First-principles data

lead sulfide (Cmcm), (010) facet by r2SCAN+rVV10 → ionization potential 4.6 eV; vs observed: PbS (Fm-3m): ionisation energy = 5 eV (photoemission threshold)
α-PbO2-type germanium dioxide, (021) facet by r2SCAN → γ_surf 1.3 J/m2
lead aluminate (Ama2) by r2SCAN → volumetric mass density 5.47 g/cm³, energy relative to competing phases 19 meV atom⁻¹, cohesive energy 5.75 eV/atom; vs observed: PbAl2O4 (P21): density = 5640 kg/m³
Rb3BiTe3 (P2_13), temperature: 300 by Boltzmann equation in PET-MAD, on a structure that the potential relaxed and DFT didn't → relative weight of the Wigner coherence term in κ_lat at 300 K (BTE with an ML interatomic potential) 39.81 %, τ_4ph⁻¹/τ_tot⁻¹ for heat-carrying phonons at T = 300 K (machine-learned potential, Boltzmann equation) 8.9 %, phonon mean free path at which the normalized cumulative κ_L reaches 0.5 (BTE with an MLFF, T = 300 K) 9.7 nm, 300 K lattice thermal conductivity (LTC) along a from the Peierls–Boltzmann equation using a machine-learned potential 0.20 W/(m·K), b-axis lattice thermal conductivity at 300 K (machine-learned interatomic potential, phonon BTE) 0.20 W/(m·K), lattice thermal conductivity κ_L in the c direction at 300 K from the phonon BTE with a machine learning interatomic potential 0.20 W/(m·K)
perovskite sodium manganese trifluoride by r2SCAN+U, an upper bound → E_nonpolar − E_polar 0.0 meV atom⁻¹, ferroelectric switching barrier 0.0 meV atom⁻¹
Bi3Rh3O11 (P-3m1) by Meep, on r2SCAN → wire-grid polarisation extinction ratio for 248 nm light 40.9 dB, transmission of the wire grid at 248 nm 42 %
Ru2GeSi (P2_1), temperature: 600, carriers: holes, doping: 19 by AMSET, without screening, in r2SCAN with spin-orbit coupling → hole mobility at 600 K (AMSET) 21 cm² V⁻¹ s⁻¹, thermoelectric power from AMSET for 10¹⁹ holes/cm³ at 600 K -41 μV/K, peak thermoelectric power factor (PF) for holes calculated with AMSET at 600 K 85.5 μW/(cm K²)
trirutile iron tellurate, wavelength: 193 by HSE06 with independent particles → HSE06 absorption coefficient at 193 nm 63.40 per μm, independent-particle optical dielectric constant from the HSE06 band structure 4.41, V_d (HSE06 bands) 18.5
RaCu2SnTe4 (P3_121), temperature: 600, bands: hse06, carriers: electrons, doping: 19 by strained cells' stresses (r2SCAN+rVV10) → longitudinal elastic constant supplied to AMSET 60 GPa
InGa12AlN14 (Pmc2_1) by r2SCAN → formation energy per atom -0.7 eV/atom
Mn5Ti3Ge2O20 (P2/m) by r2SCAN+U → volumetric mass density 5.08 g/cm³, energy relative to competing phases 7 meV atom⁻¹
Si2TeS (P1), temperature: 300 by r2SCAN+rVV10 → lattice contribution to the thermal conductivity at 300 K, maximized over direction (Boltzmann equation, r2SCAN functional) 4.75 W/(m·K), average LTC at 300 K excluding isotope scattering, from r2SCAN Boltzmann transport calculations 3.41 W/(m·K), four-phonon (4ph) share of scattering among the phonons responsible for heat transport at 300 K from the Peierls–Boltzmann equation in r2SCAN 14.3 %, mean free path above which phonons carry half of the heat at 300 K (Boltzmann transport, r²SCAN) 20.6 nm, κ_L along a at 300 K (BTE, r2SCAN) 4.74 W/(m·K), b-axis lattice thermal conductivity at 300 K from the Boltzmann transport equation with r2SCAN 4.59 W/(m·K)
SmMoO3 (R-3) by r2SCAN+U (remark: 4f moments left out) → net magnetization 0.0 μB/atom
CaBi2 (I4_1/amd) by r2SCAN+rVV10 → formation energy per atom -0.6 eV/atom
NbGaSi (Fdd2) by r2SCAN → K_0 159 GPa
Cd2Se3S (Pm) by r2SCAN+rVV10 → net magnetization 0.0 μB/atom